DFT results

HSE run on ordered Ba0.5Ca0.5AgTeF in P4mm, #99, at 2 GPa finished: computed band gap = 2.3 eV